Computed values

formula  symmetry  system  theory  remark  result
MgH2  Pa-3  -  DFT-HSE06  -  calculated smallest direct gap 4.339 eV
Mn2AlSb  P21  on the lattice of Mn2AlAs  LAK  -  calculated band gap 0.00 eV
In2AsP  P-4m2  +1.2% biaxial strain in the (001) plane  DFT-r2SCAN  -  calculated band gap 0.41 eV
hexagonal TaReS₂Te₂  P6̄m2, no. 187  -  PBE+D3(BJ)  -  lattice constant a 3.372 Å; lattice constant c 12.83 Å; density 9.022 g/cm³; mean distance to the nearest neighbour 2.598 Å
trigonal Cd₃Hg₃Be₅ZnS₁₂  P31m, no. 157  -1.5% (0001) biaxial strain  MACE-MPA-0 (machine-learned potential)  -  volume 20.1 Å³/atom
tetragonal AlSb  P4/mmm, no. 123  -  WC  doubtful  density of states within about 0.2 eV of the Fermi level 0.492 states/eV per atom; mean Fermi velocity 9.331 10⁵ m/s
CoAl3  R-3m  -  MACE-MPA-0 (machine-learned potential)  -  volume 14.2 Å³/atom
HfWO5  Pmm2  +2% biaxial strain in the (001) plane, other dimensions held  MACE-MPA-0 (machine-learned potential)  -  energy relative to the unstrained cell 15.27 meV/atom; mean in-plane stress, positive in tension 7.958 GPa
Ga3AlPAs3  Amm2  -0.8% uniaxial strain along [010]  DFT-PBE  -  mean electron mass 0.06 m_e
rhombohedral Li₉P₂N  R3̄m, no. 166  +1.5% (101̄0) biaxial strain  GLLB-SC  -  hole mass (harmonic mean over directions) 1.079 m_e
monoclinic LiScAlNbO₆  Pm, no. 6  -  MACE-MPA-0+D3(BJ) (machine-learned potential)  without LO-TO splitting  top optical phonon 876 cm-1
CaTaO3  I4/mcm  -  SevenNet-l3i5 (machine-learned potential)  -  energy of formation -2.82 eV/atom